Simulation summary

transition-state theory on ωB97M-V//r2SCAN+rVV10 gives the reaction C2F3O2* + H2 → CF3COOH + H* at a full inhibitor layer of CF3COOH (bound by CF3COOH + NH2* → C2O2F3* + NH3; 3.4 per nm²) on a-Si3N4 surface bearing 4.3 NH2 groups and 4.3 NH groups per nm² (1.16 nm² surface unit cell, gas-phase pressure of 10 Pa) (remark: r2SCAN+rVV10 missed its lab check on layers' densities and losses; its edge-sharing tetrahedra may be unusually reactive; one patch of a glass that a learned potential made; the loss may only thin the layer; the slab has a lower form) a log10(r_net / s⁻¹) per site at 150 °C, competing reactions neglected of -23.3, a log10(r_net / s⁻¹) per site at 250 °C, competing reactions neglected of -18.4, a log10(r_net / s⁻¹) per site at 350 °C, competing reactions neglected of -15.1 and a log10(r_net / s⁻¹) per site at 450 °C, competing reactions neglected of -12.7.

transition-state theory on r2SCAN+rVV10 gives the reaction O-H* + HfCl4 → O-HfCl3* + HCl at a full inhibitor layer of bis(dimethylamino)dimethylsilane (bound by SiMe2(NMe2)2 + H* → SiC4H12N* + C2H7N; 1.4 per nm²) on Cu2O(100) surface bearing 5.6 bridging OH groups per nm², representing the native oxide of copper (1.43 nm² surface unit cell, gas-phase pressure of 10 Pa) (remark: not checked against measurements; with estimated vibrations) a log10(r_net / s⁻¹) per site at 150 °C, competing reactions neglected of -0.6, a log10(r_net / s⁻¹) per site at 250 °C, competing reactions neglected of 2.0 and a log10(r_net / s⁻¹) per site at 350 °C, competing reactions neglected of 3.6.

transition-state theory on optB88-vdW//r2SCAN+rVV10 gives the reaction [C8H17O3P]H* + RuO4 → [C8H17O3P]ORuO2(OH)* at a full inhibitor layer of octylphosphonic acid (bound by OctPO3H2 + OH* → PC8H18O3* + H2O; 0.7 per nm²) on amorphous SiO2 with a methylated surface, used as a model of SiOCH, having 2.8 Si-CH3 and 1.4 OH per square nanometer (1.45 nm² surface unit cell, gas-phase pressure of 10 Pa) (remark: not checked against measurements; one patch of a glass that a learned potential made; the slab may have a lower form; with estimated vibrations) a log10(r_net / s⁻¹) per site at 150 °C, competing reactions neglected of -4.8, a log10(r_net / s⁻¹) per site at 250 °C, competing reactions neglected of -3.7 and a log10(r_net / s⁻¹) per site at 350 °C, competing reactions neglected of -3.3.

transition-state theory on HSE06-D3(BJ)//r2SCAN+rVV10 gives the reaction [C6H6N]* + WCl5 → Cl* + [C6H6N]WCl4 at a full inhibitor layer of aniline (bound by aniline + OH* → C6H6N* + H2O; 4.5 per nm²), less one molecule per cell, on amorphous Al2O3 with 7.2 OH/nm² (1.11 nm² surface unit cell, gas-phase pressure of 10 Pa) (remark: not checked against measurements; its electronic state is in doubt; one patch of a glass that a learned potential made; the slab has a lower form; with estimated vibrations) a log10(r_net / s⁻¹) per site at 250 °C, competing reactions neglected of -1.4, a log10(r_net / s⁻¹) per site at 400 °C, competing reactions neglected of -1.6 and a log10(r_net / s⁻¹) per site at 550 °C, competing reactions neglected of -1.7.

transition-state theory on optB88-vdW//r2SCAN+rVV10 predicts that the reaction Ru(EtCp)2 → C14H17Ru* + H* (by C-H scission; Ru(EtCp)2 = bis(ethylcyclopentadienyl)ruthenium) at a full inhibitor layer of pyridine (bound by pyridine → C5H4N* + ½ H2; 4.7 per nm²), less one molecule per cell, on clean Cu(111) (1.48 nm² surface unit cell, gas-phase pressure of 10 Pa) (remark: not checked against measurements; an unconfirmed saddle; assumes that the H is carried off; with estimated vibrations) has a log10(r_net / s⁻¹) per site at 150 °C, competing reactions neglected of -12.3, a log10(r_net / s⁻¹) per site at 250 °C, competing reactions neglected of -10.1 and a log10(r_net / s⁻¹) per site at 350 °C, competing reactions neglected of -8.5.

transition-state theory on rev-vdW-DF2//r2SCAN+rVV10 predicts that the reaction [CH3S]* + HfCl4 → Cl* + [CH3S]HfCl3 at a full inhibitor layer of methanethiol (bound by MeSH → CH3S* + ½ H2; 6.3 per nm²) on bare Ru(0001) (1.57 nm² cell, gas at 10 Pa) (remark: not checked against measurements; a higher saddle may lie on the way; from a constrained structure, not a true saddle; the separated products may be too high; with estimated vibrations) has a log10(r_net / s⁻¹) per site at 150 °C, competing reactions neglected of -9.1, a log10(r_net / s⁻¹) per site at 250 °C, competing reactions neglected of -6.4 and a log10(r_net / s⁻¹) per site at 350 °C, competing reactions neglected of -4.5.

transition-state theory on optB88-vdW//r2SCAN+rVV10 gives the reaction Si-H* + Ru(EtCp)2 → Si-Ru(EtCp)* + EtCpH (Ru(EtCp)2 = bis(ethylcyclopentadienyl)ruthenium) at a full inhibitor layer of butylphosphonic acid (bound by BuPO3H2 + H* → PC4H10O3* + H2; 5.1 per nm²) on Si(100)-(2×1):H with one H per dimer atom (1.18 nm² surface unit cell, gas-phase pressure of 10 Pa) (remark: not checked against measurements; a surface atom is drawn up, over an unknown barrier; from a constrained structure, not a true saddle; its electronic state is in doubt; other bonds change too; the final products' energy is unknown; with estimated vibrations) a log10(r_net / s⁻¹) per site at 150 °C, competing reactions neglected of -63.4, a log10(r_net / s⁻¹) per site at 250 °C, competing reactions neglected of -51.9 and a log10(r_net / s⁻¹) per site at 350 °C, competing reactions neglected of -44.0.

transition-state theory on HSE06-D3(BJ)//r2SCAN+rVV10 predicts that the reaction [C4H10O3P]H* + Hf(NEtMe)4 → [C4H10O3P]Hf(NEtMe)3* + HNEtMe (Hf(NEtMe)4 = tetrakis(ethylmethylamido)hafnium) at a full inhibitor layer of butylphosphonic acid (bound by BuPO3H2 + OH* → PC4H10O3* + H2O; 3.3 per nm²) on amorphous HfO2 with 6.7 OH/nm² (1.19 nm² surface unit cell, gas-phase pressure of 10 Pa) (remark: not checked against measurements; from a constrained structure, not a true saddle; one patch of a glass that a learned potential made; with estimated vibrations) has a log10(r_net / s⁻¹) per site at 150 °C, competing reactions neglected of -4.6, a log10(r_net / s⁻¹) per site at 250 °C, competing reactions neglected of -5.1 and a log10(r_net / s⁻¹) per site at 350 °C, competing reactions neglected of -5.4.

transition-state theory on rev-vdW-DF2//r2SCAN+rVV10 predicts that the reaction O-H* + PH3 → O-PH2* + H2 on amorphous Si2N2O (1.7 NH2/nm², 3.4 OH/nm², 3.4 NH/nm²) (1.18 nm² surface unit cell, gas-phase pressure of 10 Pa) (remark: this method missed its lab check on sticking probabilities; its edge-sharing tetrahedra may be unusually reactive; one patch of a glass that a learned potential made; the slab has a lower form; with estimated vibrations) has a log10(r_net / s⁻¹) per site at 150 °C, competing reactions neglected of -26.2, a log10(r_net / s⁻¹) per site at 250 °C, competing reactions neglected of -21.0, a log10(r_net / s⁻¹) per site at 350 °C, competing reactions neglected of -17.4 and a log10(r_net / s⁻¹) per site at 450 °C, competing reactions neglected of -14.8.

transition-state theory on rev-vdW-DF2//r2SCAN+rVV10 predicts that the reaction Mo(NtBu)2(NMe2)2 → Mo(NtBu)2(NMe2)* + NMe2* (Mo(NtBu)2(NMe2)2 = bis(tert-butylimido)bis(dimethylamido)molybdenum) at a full inhibitor layer of bis(dimethylamino)dimethylsilane (bound by SiMe2(NMe2)2 → SiC6H17N2* + ½ H2; 2.0 per nm²) on bare Mo(110) (1.54 nm² cell, gas at 10 Pa) (remark: not checked against measurements; a higher saddle may lie on the way; a product has no bond to the surface, and might desorb; an unconfirmed saddle; the inhibitors move aside, over an unknown barrier; with estimated vibrations) has a log10(r_net / s⁻¹) per site at 150 °C, competing reactions neglected of -41.0, a log10(r_net / s⁻¹) per site at 250 °C, competing reactions neglected of -34.6 and a log10(r_net / s⁻¹) per site at 350 °C, competing reactions neglected of -30.2.

transition-state theory on r2SCAN+rVV10 predicts that the reaction [C5H7O2]* + MoCl5 → Cl* + [C5H7O2]MoCl4* at a full inhibitor layer of acetylacetone (enol) (bound by Hacac → C5H7O2* + ½ H2; 2.7 per nm²) on clean Co(0001) (1.47 nm² surface unit cell, gas-phase pressure of 10 Pa) (remark: not checked against measurements; each molecule is taken to wait as the bound ion; from a constrained structure, not a true saddle; the adsorbed precursor is ionized, so this holds only at about one per cell; the product can fall back, so it assumes a further step that takes 1 s; the rate leaves out the wait in a deeper state, so may be far too fast; the top may be a constrained point on the way into the layer; with estimated vibrations) has a log10(r_net / s⁻¹) per site at 250 °C, competing reactions neglected of -3.9, a log10(r_net / s⁻¹) per site at 400 °C, competing reactions neglected of -2.8 and a log10(r_net / s⁻¹) per site at 550 °C, competing reactions neglected of -3.4.

transition-state theory on optB88-vdW//r2SCAN+rVV10 predicts that the reaction [C4H9S]* + Ru(tmm)(CO)3 → [C4H9S]Ru(tmm)(CO)2* + CO (Ru(tmm)(CO)3 = tricarbonyl(trimethylenemethane)ruthenium) at a full inhibitor layer of butanethiol (bound by BuSH + OH* → C4H9S* + H2O; 3.0 per nm²), less one molecule per cell, on hydroxylated m-ZrO2(-111) with 4.5 bridging OH/nm² (1.33 nm² surface unit cell, gas-phase pressure of 10 Pa) (remark: not checked against measurements; an unconfirmed saddle; with estimated vibrations) has a log10(r_net / s⁻¹) per site at 150 °C, competing reactions neglected of -6.7, a log10(r_net / s⁻¹) per site at 250 °C, competing reactions neglected of -5.6 and a log10(r_net / s⁻¹) per site at 350 °C, competing reactions neglected of -4.8.

transition-state theory on r2SCAN+rVV10 predicts that the reaction RuCp2 → C10H9Ru* + H* (by C-H scission, with the H going to the surface's N; RuCp2 = bis(cyclopentadienyl)ruthenium) at a full inhibitor layer of acetylacetone (enol) (bound by Hacac → C5H7O2* + ½ H2; 3.4 per nm²) on clean TiN (100) facet (1.78 nm² surface unit cell, gas-phase pressure of 10 Pa) (remark: not checked against measurements; from a constrained structure, not a true saddle; the final products' energy is unknown; with estimated vibrations) has a log10(r_net / s⁻¹) per site at 150 °C, competing reactions neglected of -57.4, a log10(r_net / s⁻¹) per site at 250 °C, competing reactions neglected of -46.3 and a log10(r_net / s⁻¹) per site at 350 °C, competing reactions neglected of -38.8.

transition-state theory on rev-vdW-DF2//r2SCAN+rVV10 gives the reaction Hf(NMe2)4 → C8H23HfN4* + H* (by C-H scission; Hf(NMe2)4 = tetrakis(dimethylamido)hafnium) on bare C54-TiSi2(001) (1.57 nm² cell, gas at 10 Pa) (remark: this method missed its lab check on sticking probabilities; assumes that the H is carried off; the slab has a lower form; with estimated vibrations) a log10(r_net / s⁻¹) per site at 150 °C, competing reactions neglected of 2.0, a log10(r_net / s⁻¹) per site at 250 °C, competing reactions neglected of 3.8, a log10(r_net / s⁻¹) per site at 350 °C, competing reactions neglected of 4.0 and a log10(r_net / s⁻¹) per site at 450 °C, competing reactions neglected of 4.0.

transition-state theory on r2SCAN+rVV10 predicts that the reaction [C2H5O]* + HfI4 → I* + [C2H5O]HfI3 at a full inhibitor layer of ethanol (bound by EtOH → C2H5O* + ½ H2; 6.7 per nm²) on bare W(110) (1.48 nm² cell, gas at 10 Pa) (remark: not checked against measurements; a lower path may exist; from a constrained structure, not a true saddle; the separated products may be too high; with estimated vibrations) has a log10(r_net / s⁻¹) per site at 150 °C, competing reactions neglected of -2.0, a log10(r_net / s⁻¹) per site at 250 °C, competing reactions neglected of -2.0 and a log10(r_net / s⁻¹) per site at 350 °C, competing reactions neglected of -2.0.

transition-state theory on HSE06-D3(BJ)//r2SCAN+rVV10 gives the reaction O-[C3H9Si]* + MoO2Cl2 → O-MoO2Cl* + [C3H9Si]Cl at a full inhibitor layer of (dimethylamino)trimethylsilane (bound by SiMe3(NMe2) + H* → SiC3H9* + C2H7N; 3.4 per nm²) on amorphous InGaZnO4 with 6.9 OH/nm² (1.16 nm² surface unit cell, gas-phase pressure of 10 Pa) (remark: not checked against measurements; one patch of a glass that a learned potential made; the slab has a lower form; with estimated vibrations) a log10(r_net / s⁻¹) per site at 250 °C, competing reactions neglected of -19.4, a log10(r_net / s⁻¹) per site at 400 °C, competing reactions neglected of -15.6 and a log10(r_net / s⁻¹) per site at 550 °C, competing reactions neglected of -13.2.

transition-state theory on ωB97M-V//r2SCAN+rVV10 gives the reaction BuSH → SBu* + H* (by S-H scission; BuSH = butanethiol) on amorphous Ta2O5 with 4.7 OH/nm² (1.27 nm² surface unit cell, gas-phase pressure of 10 Pa) (remark: r2SCAN+rVV10 missed its lab check on sticking probabilities; one patch of a glass that a learned potential made; the product can fall back, so it assumes a further step that takes 1 s; the slab has a lower form; with estimated vibrations) a log10(r_net / s⁻¹) per site at 150 °C, competing reactions neglected of -7.2, a log10(r_net / s⁻¹) per site at 250 °C, competing reactions neglected of -8.2, a log10(r_net / s⁻¹) per site at 350 °C, competing reactions neglected of -9.2 and a log10(r_net / s⁻¹) per site at 450 °C, competing reactions neglected of -10.0.

transition-state theory on rev-vdW-DF2//r2SCAN+rVV10 gives the reaction MoCl5 → MoCl4* + Cl* at a full inhibitor layer of butylphosphonic acid (bound by BuPO3H2 + OH* → PC4H10O3* + H2O; 1.4 per nm²), less one molecule per cell, on amorphous WO3 with 4.1 × 10¹⁴ OH/cm² (model of W native oxide) (1.46 nm² surface unit cell, gas-phase pressure of 10 Pa) (remark: not checked against measurements; an unconfirmed saddle; one patch of a glass that a learned potential made; the product can fall back, so it assumes a further step that takes 1 s; with estimated vibrations) a log10(r_net / s⁻¹) per site at 250 °C, competing reactions neglected of -6.3, a log10(r_net / s⁻¹) per site at 400 °C, competing reactions neglected of -7.9 and a log10(r_net / s⁻¹) per site at 550 °C, competing reactions neglected of -8.9.